Simulation summary

Compound  Space group  Case  Functional  Remark  Result  experiment
MnCr₄S₈  F4̄3m, #216  -  DFT (r2SCAN)  -  volumetric mass density 3.57 g/cm³; E_compound − E_competing phases 45 meV per atom; cohesive energy E_c 4.09 eV/atom; DOS at E_F 0.23 per eV per atom  -
Na₂Hg₃F₁₂  P1̄, #2  -  DFT (r2SCAN)  -  calculated band-gap energy 0.15 eV  -
potassium sulphide  Fm3̄m, #225  -  DFT (PBE)  -  volumetric mass density 1.76 g/cm³; E_compound − E_competing phases -184 meV per atom; cohesive energy E_c 2.68 eV/atom  density 1.805 g/cm³ (287 K), cohesive energy 2.89 eV per atom (heats of formation)
Li₃AlP₂  Cmce, #64  -  r2SCANh  -  net magnetic moment μ 0.00 μB/atom  -
PbMg2I6  P-31m  -  r2SCAN+rVV10  -  E_form -1.04 eV/atom  -
FeOCl  Pmmn  -  r2SCAN+rVV10  -  volumetric mass density 3.68 g/cm³; E_compound − E_competing phases 6 meV per atom; cohesive energy E_c 4.50 eV/atom  density 3.606 g/cm³ (single crystal, X-ray density)
HfCoSiH  P4/nmm, #129  -  DFT (r2SCAN)  -  net magnetic moment μ 0.00 μB/atom  -
Ca₆MgHg₂  I4/mcm, #140  -  DFT (r2SCAN)  -  volumetric mass density 3.66 g/cm³; E_compound − E_competing phases 34 meV per atom; cohesive energy E_c 1.97 eV/atom; DOS at E_F 0.80 per eV per atom  -
Sc₂GaAl  Fm3̄m, #225  -  DFT (r2SCAN)  -  net magnetic moment μ 0.00 μB/atom  -
BiP6F3  P-1  -  r2SCAN+rVV10  -  bulk modulus B 37 GPa  -
LaIF₂  R3̄m, #166  -  hybrid DFT (HSE06)  -  calculated band-gap energy 4.74 eV  -
Pb₈FeSi₆O₂₁  C2/c, #15  -  r2SCAN+U+rVV10  -  volumetric mass density 6.22 g/cm³; E_compound − E_competing phases 72 meV per atom  -
Tl₃SbTe₄  I4̄3m, #217  -  r2SCAN+rVV10  -  net magnetic moment μ 0.00 μB/atom  -
CaTm4C2O3  R-3m  -  DFT (r2SCAN)  4f moments left out  net magnetic moment μ 0.00 μB/atom  -
potassium calcium chloride  R3c, #161  -  DFT (r2SCAN)  -  average volume per atom 29.6 Å³/atom  -
BaSn₃S₄  R3m, #160  -  hybrid DFT (HSE06)  -  calculated min. direct gap 0.62 eV  -
RbNiMoF₆  F4̄3m, #216  -  r2SCANh  -  E_form -2.73 eV/atom  -
Tb2NiSb4  P-4m2  -  DFT (r2SCAN)  -  volumetric mass density 8.20 g/cm³; E_compound − E_competing phases 32 meV per atom; DOS at E_F 0.43 per eV per atom  -
KCrGeTe₃  P3̄1m, #162  -  DFT (PBE)  -  maximum atomic magnetic moment μ_max 3.01 μ_B; net magnetization 0.18 T; spin polarization ratio at the Fermi energy (absolute value) 56 %; energy by which FM order is favored over the best competing order 0.0 meV per magnetic atom  -
vacancy-ordered double perovskite cesium titanium(IV) bromide  -  -  an optimally tuned hybrid (PBE-based)  -  tuned fraction of short-range exact exchange 41.2 %; spread of the WF selected for tuning 7.09 Å²  -
Th₄Pa₃Re₃  P6₃mc, #186  -  DFT (r2SCAN)  -  average volume per atom 25.8 Å³/atom  -
Ag₂CoTe₂  Ibam, #72  double counting: fixed, kelvin: 600  PBEsol+DMFT at 600 K with a fixed double counting, paramagnetic  -  band gap of the paramagnetic state from DMFT 0.0 eV; mass renormalisation factor within DMFT 1.8; γ_DMFT per f.u. 17.5 mJ/(mol K²); maximum single-axis long-lived local moment of the paramagnetic phase from DMFT 0.8 μ_B; largest single-axis instantaneous local moment from dynamical mean-field theory 1.59 μ_B  -
Sr3Ge4O7Se4  Cm  -  DFT (r2SCAN)  -  calculated band-gap energy 2.65 eV  -
NbCoGe  Pnma  -  hybrid DFT (HSE06)  -  calculated band-gap energy 0.00 eV  -